DFT results

Calculations on NiAs-type CuSn (+1% uniaxial strain parallel to [0001]) with LDA yield an average DOS within approximately ±0.2 eV of the Fermi level of 0.322 states/eV per atom, an average v$_{F}$ of 11.62 10⁵ m/s and a strain energy per atom of 0.651 meV/atom.